compound, space group, method, remark, hole effective mass mh* harmonically averaged over directions [m_e]
La4CdOS6, P63mc, PBE+U, doubtful, 0.893